Computed values

bixbyite In₂O₃ (space group Ia3̄, No. 206), Hᵢ-Oᵢ associate, charge 0, spin 1/2, about C1 symmetry, nucleus: In with 6 O at 2.17 to 2.24 Å, 2.64 Å from the atom with the most spin
functional: r2SCAN on HSE06 geometries
remark: this charge is never the stable one; the isotropic part lacks core polarization
¹¹⁵In isotropic hyperfine constant: -43.0 MHz
¹¹⁵In dipolar hyperfine coupling T (A∥ = A_iso + 2T): -1.78 MHz